We ran r²SCAN on an Au-for-Hg substitution in wurtzite-stannite Ag₂HgSnSe₄ (1 in every 4 substituted) and found that its substitution energy is 1.05 eV.
When PtPdTe₄(110) surface (space group C2/m) (4.0-Å-thick slab) is calculated with r²SCAN+D3(BJ), the work function is 4.54 eV.
When Ir₃Si₂ (space group P3̄m1) is calculated with r²SCAN, the lattice constant a is 3.982 Å and the lattice constant c is 5.135 Å.
We ran GGA-PBEsol on Ir₃Zn₇(100) surface (space group C2/m) (13.3-Å-thick slab) and found that its work function is 4.87 eV.
We ran GGA-PBEsol on LaIrPtSi₂(100) surface (space group P4/nmm) (6.3-Å-thick slab) and found that its surface energy is 1.76 J/m2.
We ran B1WC on a neutral Cd antisite on the Zn site (site 2 of 2) in CdZn₅O₆ (space group P31m) (36-atom supercell) and found that its calculated widest gap near the Fermi level is 1.743 eV and its calculated gap between filled and empty levels is 1.743 eV.
When a sheet of BiSF (space group Pnma) (1 layer) is calculated with HISS+SOC, the electron affinity is 4.37 eV.
We ran r²SCAN+rVV10 on a 2D sheet of WReO₆ (space group Amm2) (layer number N = 1) (remark: doubtful) and found that its work function is 5.93 eV.
We ran GGA-PBEsol on SrAgBi (space group F4̄3m) and found that its shear modulus (Hill average) is 21.26 GPa, its Young's modulus (Hill average) is 55.12 GPa, its elastic constant C11 is 76.30 GPa, its elastic constant C12 is 29.61 GPa, its elastic constant C44 is 19.97 GPa and its Poisson's ratio (Hill average) is 0.297.
We ran r²SCAN on a Mg-for-Zn substitution in CaPtZnAl₂ (space group I4mm) (1 in every 9 substituted) and found that its substitution energy is 0.81 eV.
When RuIr₅Ga₄(110) surface (space group P4/mmm) (8.0-Å-thick slab) is calculated with r²SCAN+SOC, the density of states within about 0.2 eV of the Fermi level is 0.613 states/eV per atom.
We ran DD-RSH-CAM on perovskite rubidium manganese trifluoride (space group Pm3̄m) (remark: not the ground state) and found that its largest spin moment on one atom is 4.728 μB.